Calculated properties

DFT (LDA) run on CsTi5Se8 (C2/m), Br substituting for Se (site 3 of 4), 1 in 16 finished: density of states within about 0.4 eV of the Fermi level = 0.746 states/eV per atom
SOGGA run on Sr3InO (Pmma, orthorhombic), neutral In vacancy, periodic cell with 30 atoms finished: density of states within about 0.4 eV of the Fermi level = 0.594 states/eV per atom
HISS run on Ca2Pt3CuGa4 (P-4m2, tetragonal), Au at the Cu position, substituted fraction x = 1/4 finished: density of states within about 0.4 eV of the Fermi level = 0.349 states/eV per atom
DFT-PBEsol run on GdAuCu4 (F-43m, cubic), neutral C interstitial, periodic cell with 24 atoms finished: density of states within about 0.4 eV of the Fermi level = 0.425 states/eV per atom, spin polarisation near the Fermi level = -7.28 %, net spin moment of the cell = 28.49 μB, largest spin moment on one atom = 6.976 μB
DFT-r2SCAN run on Sn6Te5 (C2/m, monoclinic) finished: density of states within about 0.4 eV of the Fermi level = 0.391 states/eV per atom
DFT-r2SCAN run on Ag2Ti2HfS6 (P-31m, trigonal), neutral S antisite on the Ag site, periodic cell with 33 atoms finished: density of states within about 0.4 eV of the Fermi level = 0.486 states/eV per atom
DFT-PBEsol run on delta-titanium hydride finished: density of states within about 0.4 eV of the Fermi level = 0.463 states/eV per atom
HSEsol run on SrCu3 (C2/m), Ca substituting for Sr (20-fold site), 1 in 9 finished: density of states within about 0.4 eV of the Fermi level = 0.353 states/eV per atom